Simulation summary

[PBEsol] Hf2CAs (P63/mmc, no. 194): G = 95 GPa, Young modulus = 242 GPa
[r²SCAN] AgHf14ZrO32 (P1, no. 1): G = 96 GPa, Young modulus = 247 GPa
[r²SCAN+rVV10] Cu2MgZrSe4 (I-42m, no. 121): G = 13 GPa, Young modulus = 37 GPa
[r²SCAN+rVV10] SrEu7Er8Te16 (R-3m, no. 166): G = 32 GPa, Young modulus = 81 GPa
[r²SCAN] ZrTiZnN (P63mc): G = 85 GPa, Young modulus = 213 GPa
[r²SCAN] Ag40Au15Hg (P1, no. 1): G = 30 GPa, Young modulus = 84 GPa
[r²SCAN] triclinic KGdMo2O8: G = 28 GPa, Young modulus = 71 GPa
[r²SCAN] Sc5C (R-3m, no. 166): G = 38 GPa, Young modulus = 95 GPa